BaPt4In [F-43m] by PET-OMat-S (machine-learned potential) => formation energy -0.53 eV/atom
Mo3Nb5 [P4/mmm, No. 123], external pressure of 1.5 GPa by r²SCAN+SOC => volume 16.9 Å³/atom